Computed values

The etch step *RuF4 + *F → RuF5(g) (the Ru is an adatom, and takes F from the terrace) on Ru(0001) with 1.0 F per nm² on its terrace (1.01 nm² cell) was studied in RPBE//r²SCAN+rVV10 (remark: not checked against measurements; other bonds change too; the open-shell product is less sure), where its overall barrier (largest rise from any state to a later one, desorption included) equals 2.94 eV. The ligand transfer F* + AlCl(CH3)2 → Cl* + AlF(CH3)2, which hands Cl to a top Hf atom (originally bonded to 5 F and 3 O; already with 2 Cl in place of as many F; already 2.8 Å from its original site) on fluorinated monoclinic HfO2(-111), with 18.3 F per nm² (1.31 nm² cell) was studied in rev-vdW-DF2//r²SCAN+rVV10 (remark: r2SCAN+rVV10 missed its lab check on barriers; no saddle was found; the barrier from the intact adsorbed state is unknown; the starting surface has a lower form; the surface is metastable, as it has a lower form), where its overall barrier (largest rise from any state to a later one, desorption included) equals 1.38 eV. The etch step (*Si)2(*SiF)Si• + CCl4(g) → (*Si)2(*SiF)SiCl + CCl3(g) (the dangling bond taking Cl from CCl4) on Si(100) 2×1 with both atoms of every dimer bearing one F (surface unit cell of 1.18 nm²) was studied in HSE06-D3(BJ)//r²SCAN+rVV10 with a ωB97M-V cluster correction (remark: r2SCAN+rVV10 missed its lab check on barriers; no saddle was found; semilocal DFT tends to lower or remove radicals' barriers; the barrier from the intact adsorbed state is unknown), where its overall barrier (largest rise from any state to a later one, desorption included) equals 0.24 eV. Within HSE06-D3(BJ)//r²SCAN+rVV10, the etch step (*O)3Si(SH) + HF(g) + H2O(g) → (*O)2SiF(SH) + *OH + H2O(g) (HF breaking the Si-O back bond, with H2O as the proton's relay) on (101) surface of α-cristobalite SiO2 with a single-silanol density of 4.9 nm⁻² (1.63 nm² supercell) (remark: r2SCAN+rVV10 missed its lab check on barriers; a better way to the gas may need less) is found to have an overall barrier (largest rise from any state to a later one, desorption included) of 1.83 eV. inward diffusion of N at the Mo(110) surface (1.8 N atoms/nm², from its most stable site up to 2.15 Å deep to that 2.15 to 4.3 Å deep) was studied in rev-vdW-DF2, where its overall barrier (without zero-point energy) equals 1.54 eV, its zero-point correction to the barrier equals -0.01 eV and its rate prefactor (300 °C) equals 5.8e+12 s⁻¹. Within BEEF-vdW on rescaled rev-vdW-DF2 geometries, diffusion of H toward the bulk at the Ni/Si-terminated NiSi(111) surface (axes b < a < c, the most weakly bound atom of an adsorbed layer of 10.4 H atoms/nm² (8 per cell), with the others left on the surface, from its most stable site on the surface to that up to 2.15 Å deep) (remark: not checked against measurements; metastable, as a structure with two adatoms bonded lies lower) is found to have an overall barrier (without zero-point energy) of 0.57 eV. The reaction O-H* + O-SiH2I* → (O)2SiH2* + HI (later ligand exchange; following O-H* + SiH2I2 → O-SiH2I* + HI; the grafted Si is bonded to one O of the surface) on OH-terminated α-Al2O3(0001) with a bridging-OH coverage of 15.3 per nm² (surface cell area 1.37 nm²) was studied in ωB97M-V//r²SCAN+rVV10 (remark: r2SCAN+rVV10 missed its lab check on barriers; a lower path may exist; other bonds change too; the products lie above the transition state; the saddle covers only part of the step), where its overall barrier (largest rise from any state to a later one, desorption included) equals 0.95 eV. outward oxygen transport at the (111)-oriented copper surface (2.0 O/nm², subsurface (≤ 2.15 Å deep) → surface, most stable site of each) was studied in rev-vdW-DF2, where its overall barrier (without zero-point energy) equals 0.07 eV, its zero-point correction to the barrier equals 0 eV and its rate prefactor (300 °C) equals 4.6e+12 s⁻¹. The reaction N-H* + Mo(NtBu)2(NMe2)2 → N-Mo(NtBu)2(NMe2)* + HNMe2 (first ligand exchange) on β-Si3N4(0001) with 6.0 NH2 and 6.0 NH per nm² (1.50 nm² cell) was studied in RPBE//r²SCAN+rVV10 (remark: r2SCAN+rVV10 missed its lab check on barriers; includes a rearrangement after desorption), where its overall barrier (largest rise from any state to a later one, desorption included) equals 2.63 eV. Within rev-vdW-DF2, outward nitrogen transport at the (111)-oriented iridium surface (5.2 N/nm² adlayer (3 per cell), initial state: weakest-bound atom at its most stable site up to 2.15 Å deep, final state: at its most stable surface site, others adsorbed throughout) (remark: not checked against measurements) is found to have an overall barrier (without zero-point energy) of 0.54 eV, a zero-point correction to the barrier of -0.03 eV and a rate prefactor (300 °C) of 8.9e+12 s⁻¹. inward hopping of B at the Si termination of tetragonal MoSi2(112) (B coverage 1.2 × 10¹⁴ cm⁻², on-surface → subsurface (to 2.15 Å depth), lowest-energy site for each) was studied in BEEF-vdW on rescaled rev-vdW-DF2 geometries (remark: not checked against measurements), where its overall barrier (without zero-point energy) equals 0.25 eV. Within RPBE on rescaled rev-vdW-DF2 geometries, outward diffusion of C at the Rh(111) surface (1.8 C atoms/nm², from its most stable site up to 2.15 Å deep to that on the surface) is found to have an overall barrier (without zero-point energy) of 0.71 eV. diffusion of subsurface O toward the Si-terminated NiSi2(111) surface (2.0 O/nm², most stable site at 2.58–5.16 Å depth → most stable site at depth ≤ 2.58 Å) was studied in RPBE on rescaled rev-vdW-DF2 geometries (remark: not checked against measurements; a whole plane shifted sideways, so it may depend on the slab's size), where its overall barrier (without zero-point energy) equals 0.84 eV. diffusion of subsurface H toward the Si-terminated IrSi(011) surface (axes b < a < c, the most weakly bound atom of an adsorbed layer of 10.2 H atoms/nm² (8 per cell), with the others left on the surface, from its most stable site up to 2.15 Å deep to that on the surface) was studied in rev-vdW-DF2 (remark: not checked against measurements), where its overall barrier (without zero-point energy) equals 0.11 eV, its zero-point correction to the barrier equals 0.03 eV and its rate prefactor (300 °C) equals 8.1e+12 s⁻¹. C out-diffusion at the Co/Si-terminated CoSi2(110) surface (1.2 C/nm², most stable site at 2.15–4.3 Å depth → most stable site at depth ≤ 2.15 Å) was studied in r²SCAN+rVV10 on rescaled rev-vdW-DF2 geometries (remark: not checked against measurements; metastable, as a structure with a displaced host atom lies lower; a lower route may have been missed; a lower minimum on the inner side makes the barrier from there higher), where its overall barrier (without zero-point energy) equals 0.56 eV. Within RPBE//r²SCAN+rVV10, the etch step (*Ge)GeCl3 + *Ge-Cl → *Ge-*Ge + GeCl4(g), where the two that stay were already bonded before the step (GeCl4 leaving, with a neighbour's Cl; once the site has reacted with 2 Cl2) on Ge(100) 2×1 with both atoms of every dimer bearing one Cl (surface unit cell of 1.28 nm²) (remark: r2SCAN+rVV10 missed its lab check on barriers; includes a rearrangement after desorption; includes the strain of a crowded layer) is found to have an overall barrier (largest rise from any state to a later one, desorption included) of 0.00 eV. Within BEEF-vdW on rescaled rev-vdW-DF2 geometries, outward diffusion of C at the Si-terminated PtSi(011) surface (axes b < a < c, 1.3 C atoms/nm², from its most stable site 2.37 to 4.73 Å deep to that up to 2.37 Å deep) (remark: not checked against measurements) is found to have an overall barrier (without zero-point energy) of 0.68 eV. The etch step *Pt + *F → PtF(g) (the Pt is an adatom, and takes F from the terrace) on Pt(111) with 0.9×10¹⁴ cm⁻² F adsorbed on the terrace (surface unit cell of 1.07 nm²) was studied in RPBE//r²SCAN+rVV10 (remark: not checked against measurements; another form of the site takes a further ligand with no barrier; its electronic state is in doubt; the open-shell product is less sure; the saddle may be that of another motion), where its overall barrier (largest rise from any state to a later one, desorption included) equals 3.81 eV. Within RPBE//r²SCAN+rVV10, the reaction O-H* + In(NMe2)3 → O-In(NMe2)2* + HNMe2 (first ligand exchange) on hydroxylated cubic bixbyite In2O3(111) with 3.4 bridging OH groups per nm² (surface cell area 1.78 nm²) (remark: r2SCAN+rVV10 missed its lab check on barriers; no saddle was found; the barrier from the intact adsorbed state is unknown; the path is probably at a poor site) is found to have an overall barrier (largest rise from any state to a later one, desorption included) of 0.29 eV. diffusion of F toward the bulk at the Al/Sc-terminated Al3Sc(111) surface (F areal density 1.1 nm⁻², from the energetically preferred site in the top 2.15 Å to that 2.15–4.3 Å below the surface) was studied in RPBE on rescaled rev-vdW-DF2 geometries (remark: not checked against measurements), where its overall barrier (without zero-point energy) equals 0.35 eV. Within rev-vdW-DF2//r²SCAN+rVV10, the ligand transfer F* + SiCl2(CH3)2 → Cl* + SiFCl(CH3)2, which hands Cl to a top Ga atom (originally bonded to 5 F) on GaF3(01-12) at its fivefold site (2.01 nm² cell) (remark: r2SCAN+rVV10 missed its lab check on barriers; the ligand ends on another atom) is found to have an overall barrier (largest rise from any state to a later one, desorption included) of 0.63 eV. The etch step *W + *Cl → WCl(g) (the W is an adatom, and takes Cl from the terrace) on W(110) with 0.9 Cl per nm² on its terrace (1.13 nm² cell) was studied in rev-vdW-DF2//r²SCAN+rVV10 (remark: not checked against measurements; a higher saddle may lie on the way; the open-shell product is less sure), where its overall barrier (largest rise from any state to a later one, desorption included) equals 7.43 eV. The etch step *AlF2 + *F → AlF3(g) (the Al is an adatom, and takes F from the terrace) on Al(111) with 0.9×10¹⁴ cm⁻² F adsorbed on the terrace (surface unit cell of 1.10 nm²) was studied in rev-vdW-DF2//r²SCAN+rVV10 (remark: not checked against measurements; no saddle was found), where its overall barrier (largest rise from any state to a later one, desorption included) equals 1.40 eV. inward diffusion of B at the ferromagnetic Co(0001) surface (B coverage 2.1 × 10¹⁴ cm⁻², on-surface → subsurface (to 2.15 Å depth), lowest-energy site for each) was studied in rev-vdW-DF2 (remark: not checked against measurements), where its overall barrier (without zero-point energy) equals 1.45 eV, its zero-point correction to the barrier equals 0 eV and its rate prefactor (300 °C) equals 5.1e+12 s⁻¹.